Simulation summary

[PBEsol] Li1 Zr1(100) slab (P4/nmm, tetragonal), 4.5 Å thick: DOS within ~0.2 eV of E_F = 1.084 states/eV per atom
[PBEsol] Pt2Mo-type VNi2(010) slab, 8.8 Å thick: work function φ = 4.6 eV
[PBE] Hf2 Se6 Ti1 (R-3, rhombohedral), atomically thin sheet, 2-layer stack: work function φ = 5.3 eV
[PBE+D3(BJ)] Bi1 Ga1 Se8 Ta2 (P2, monoclinic), atomically thin sheet, 2-layer stack: electron affinity = 4.8 eV